Compound & Symmetry & System & Method & Remark & Result \\
\hline
Ti$_4$Rh$_5$Cu & #123 & Co incorporated on the Cu sublattice ($\mathrm{Co_{Cu}}$), on 1 of 4 sublattice sites & DFT (r2SCAN) & doubtful & substitutional energy 0.62 eV \\
wolframite-type gallium tantalate & - & Pt incorporated on the Ga sublattice ($\mathrm{Pt_{Ga}}$), on 1 of 4 sublattice sites & SCAN0 & - & calculated HOMO-LUMO gap 2.376 eV; total magnetic moment per cell 1 Bohr magnetons; maximum local spin moment 0.639 Bohr magnetons \\
CaV2O6 & C2/c & (110) surface, 14.0 Å film & DFT (r2SCAN) & - & conduction band minimum below the vacuum level 3.78 eV \\
calcium metagermanate perovskite (100) & #62 & 10.6 Å thick film & DFT (r2SCAN) & - & E$_{surf}$ 1.33 J m⁻² \\
YMnFeSi$_2$ & #119 & - & mBEEF & doubtful: it includes the strain energy of another functional's geometry & formation energy per atom -0.58 eV/atom \\
PdCu2Sn2 & P-6m2 & Pt substituting for Pd, 1 in 6 & rev-vdW-DF2 & - & electronic DOS in a window of about ±0.4 eV centered on the Fermi energy 0.319 states/eV per atom \\
HfTi2O & Cmmm & (100) surface, 11.4 Å film & HSEsol+SOC & doubtful: it includes the strain energy of another functional's geometry & E$_{surf}$ 2.22 J m⁻² \\
HfGeSi$_2$O$_8$ & #35 & - & hybrid DFT (HSE06) & - & formation energy per atom -2.56 eV/atom \\
SrPd$_3$Si & #129 & neutral Pd vacancy ($\mathrm{V_{Pd}}$) (9-fold site), pure-element reservoirs, 40-atom supercell & hybrid DFT (HSE06) & doubtful: it includes the strain energy of another functional's geometry & formation enthalpy 1.50 eV \\
KAg$_3$CdC$_6$N$_6$ & #149 & - & DFT (LDA) & - & calculated largest E$_g$ near the Fermi energy 2.194 eV; calculated HOMO-LUMO gap 2.194 eV \\
Ag2ZnCoTeO6 & C2 & - & EV93 & - & calculated VBM–CBM gap 0.43 eV \\
VW$_3$N$_4$ & #25 & Bi incorporated on the W sublattice ($\mathrm{Bi_{W}}$) (site 1 of 3), on 1 of 12 sublattice sites & r2SCAN+SOC & - & electronic DOS in a window of about ±0.4 eV centered on the Fermi energy 0.469 states/eV per atom \\
Ru$_3$Co$_4$Rh & #25 & - & DFT (r2SCAN) & - & magnetic moment per atom 0.98 μB/atom \\
ordered Hf$_{0.75}$Zr$_{0.25}$C & #221 & neutral Zr on the Hf site ($\mathrm{Zr_{Hf}}$), pure-element reservoirs, 64-atom supercell & DFT (r2SCAN) & - & formation enthalpy 0.16 eV \\
PtNi5Al6 & P4/mmm & neutral Ni vacancy (site 3 of 3), 48-atom cell, from the pure elements & hybrid DFT (HSE06) & doubtful: it includes the strain energy of another functional's geometry & formation enthalpy 1.38 eV \\
elpasolite Cs2NaSbCl6 & - & neutral interstitial Li (Li_i), calculated in a cell of 30 atoms & r2SCAN+D3(BJ)-ATM & - & total magnetic moment per cell 1 Bohr magnetons; maximum local spin moment 0.353 Bohr magnetons \\
Mg$_2$SiO$_4$ (magnesium orthosilicate) & #36 & Rh incorporated on the Si sublattice ($\mathrm{Rh_{Si}}$), on 1 of 6 sublattice sites & DFT (r2SCAN) & - & a 2.798 Å; b 9.418 Å; unit-cell edge length c 9.452 Å; average distance from the dopant site to its 6 nearest neighbors 1.988 Å; change in cell volume per atom 2.585 % \\
Zr5Te6 & P-3m1 & - & WC & - & electronic DOS in a window of about ±0.4 eV centered on the Fermi energy 0.620 states/eV per atom \\
Cs$_2$MoF$_6$ & #164 & Rb incorporated on the Cs sublattice ($\mathrm{Rb_{Cs}}$), on 1 of 6 sublattice sites & revPBE0 & - & total magnetic moment per cell 6 Bohr magnetons; maximum local spin moment 1.277 Bohr magnetons \\
La$_2$Ag$_3$Cu & #25 & - & DFT-PBEsol & - & electronic DOS in a window of about ±0.4 eV centered on the Fermi energy 0.751 states/eV per atom; modulus of rigidity (Hill average) 19.09 GPa; Young's modulus E in the Hill approximation 52.22 GPa; Poisson's ratio ν$_H$ in the Hill approximation 0.368; longitudinal acoustic velocity (polycrystalline average) 3.357 km/s; polycrystalline transverse sound velocity 1.534 km/s \\
Cs$_2$PdH$_2$ (001) & #58 & 13.6 Å thick film & DFT (r2SCAN) & - & E$_{surf}$ 0.20 J m⁻² \\
MoSeTe & #186 & 2D form, thickness 1 layer & DFT (LDA) & doubtful & valence band maximum below the vacuum level 5.75 eV \\
Hf2CuGe & P21/m & - & DFT (r2SCAN) & - & Debye temperature from elastic constants 324.2 K \\
RuIr3S8 & R-3 & - & MACE-MPA-0 (machine-learned potential) & - & modulus of rigidity (Hill average) 126.7 GPa; Young's modulus E in the Hill approximation 311.5 GPa; ω$_{max}$(Γ) of the simulation cell 370.6 cm-1; mixing enthalpy with respect to Pa$\bar{3}$ IrS$_2$ and Pa$\bar{3}$ RuS$_2$ -7.159 meV per atom; Poisson's ratio ν$_H$ in the Hill approximation 0.230; longitudinal acoustic velocity (polycrystalline average) 6.565 km/s \\
Pb$_4$SnS$_4$Te (11$\bar{2}$0) & #160 & 6.3 Å thick film & DFT (LDA) & - & valence band maximum below the vacuum level 4.77 eV \\
K$_4$Pd$_2$H$_6$BrCl & #44 & - & TM & - & average electron effective mass 0.71 m0 \\
As1 Cu1 Ga1 Pd4 & #123 & - & DFT (r2SCAN) & - & a 3.979 Å; unit-cell edge length c 6.653 Å \\
CaBiO$_2$I (110) & #63 & 5.2 Å thick film & SevenNet-l3i5 (machine-learned potential) & - & E$_{surf}$ 0.51 J m⁻² \\
HgSnBi$_2$ & - & (11$\bar{2}$0)-oriented film, around 9 Å thick, {110} surface in the parent cubic setting, substitutional Cd on the outermost Hg sites & DFT-PBEsol & - & average nearest-neighbor distance 3.025 Å; thickness between the outermost atoms 7.065 Å; d$_{NN}$ between a substituted site and the rest of the film 3.021 Å \\
Pd2 Si2 Tm1 & #139 & - & DFT-PBEsol & - & formation energy per atom -0.93 eV/atom \\
Sr$_2$Ca$_2$Mg (100) & #139 & 6.2 Å thick film & DFT (r2SCAN) & doubtful: it includes the strain energy of another functional's geometry & E$_{surf}$ 0.54 J m⁻² \\
Zn4SeTeS2 & No. 8 & - & DFT (r2SCAN) & - & modulus of rigidity (Hill average) 30.77 GPa; Young's modulus E in the Hill approximation 79.88 GPa; ω$_{max}$(Γ) of the simulation cell 301.1 cm-1; mixing enthalpy with respect to Cm Zn$_4$SeTe$_3$ and Cm Zn$_4$SeS$_3$ 37.48 meV per atom; Poisson's ratio ν$_H$ in the Hill approximation 0.298; longitudinal acoustic velocity (polycrystalline average) 4.645 km/s \\